{"formula": "MgHg2S3", "sg": "Cmc21, orthorhombic", "xc": "r²SCAN", "calculated width of the largest electronic gap close to EF [eV]": 1.148, "calculated energy gap between occupied and unoccupied states [eV]": 1.148}
{"formula": "akimotoite (magnesium metasilicate)", "case": "ruthenium-for-silicon substitution, 1 in 14", "xc": "HSE06", "remark": "doubtful: it includes the strain energy of another functional's geometry", "substitutional energy [eV]": 6.06}